Zn2Be3Si5N10 (I-4) / DFT (r2SCAN) / E_f: -1.18 eV atom⁻¹
tetragonal Ba5In2NbO10 (P4/mmm, No. 123) / DFT (r2SCAN) / net magnetization: 0.00 μB/atom
hexagonal DyY2In3O9 (P6_3cm, No. 185) / hybrid DFT (HSE06) / E_f: -2.67 eV atom⁻¹
rhombohedral ReSb5O12(SO4)4 (R3, No. 146) / r2SCAN+rVV10 / compression modulus: 52 GPa
orthorhombic Pd2IrTe3 (103) (Pnma, No. 62) / DFT (r2SCAN) / E_vac − EF: 4.79 eV
C14 TbMg2 / DFT (r2SCAN) (remark: 4f moments left out) / net magnetization: 0.00 μB/atom
monoclinic Sc4Mg3Si2 (10-1) (P2/m, No. 10) / DFT (r2SCAN) / E_surf: 0.99 J m-2
monoclinic Co5Pt4Ga3 (C2/m, No. 12) / DFT (r2SCAN) / density: 13.54 g cm⁻³ / E_hull (compound itself excluded from the hull): 113 meV atom⁻¹ / cohesive energy: 4.85 eV atom⁻¹ / density of states at the Fermi level: 0.51 per eV per atom
orthorhombic TiNiRh2 (001) (Cmcm, No. 63) / DFT (r2SCAN) / E_surf: 2.22 J m-2
orthorhombic dimolybdenum trioxide (Pbcn, No. 60) / hybrid DFT (HSE06) / largest atomic magnetic moment: 0.94 μB / magnetization: 0.00 T
rhombohedral Mg6Cu7 (R-3m, No. 166) / DFT (r2SCAN) / net magnetization: 0.00 μB/atom
tetragonal Be2AsBr (I-42d, No. 122) / r2SCAN+rVV10 / density: 3.88 g cm⁻³ / E_hull (compound itself excluded from the hull): 117 meV atom⁻¹ / cohesive energy: 3.51 eV atom⁻¹
monoclinic NbB3O6 (Pm, No. 6) / DFT (r2SCAN) / E_f: -2.44 eV atom⁻¹
BaCu2O2 (I41/amd), (100) surface / DFT (r2SCAN) / ionization potential (IP): 3.42 eV
orthorhombic lanthanum orthochromite / r2SCAN+U / density: 6.73 g cm⁻³ / E_hull (compound itself excluded from the hull): -127 meV atom⁻¹; vs experiment: density 6.74 g/cm³ (perovskite)
monoclinic Mg2FeTi3N6 (100) (P2_1/m, No. 11), slab: large / learned potential, on a structure that it relaxed and DFT didn't / H adsorption energy from a machine-learned potential (geometry optimized with that potential, not DFT): -0.49 eV / ML-potential ΔE_ads(OH) on the ML-relaxed, not DFT-relaxed, structure: -0.08 eV / MLIP adsorption energy of H relative to that of OH (MLIP-relaxed structure, no DFT relaxation): -0.42 eV